Within DFT-PBE, A-type Pr2O3 (P-3m1) (-3% uniaxial strain along [1-100]) is found to have an electronic DOS in a window of about ±0.2 eV centered on the Fermi energy of 1.870 states/eV per atom, a spin polarization near the Fermi level of 100 %, a maximum spin magnetic moment on a single atom of 1.842 Bohr magnetons, an energy relative to the unstrained structure of 4.384 meV atom⁻¹ and a uniaxial stress (tension positive) of -3.111 GPa. Within DFT (LDA), MoNbSe₂Te₂ (P6̄m2, No. 187) is found to have an electronic DOS in a window of about ±0.2 eV centered on the Fermi energy of 0.805 states/eV per atom.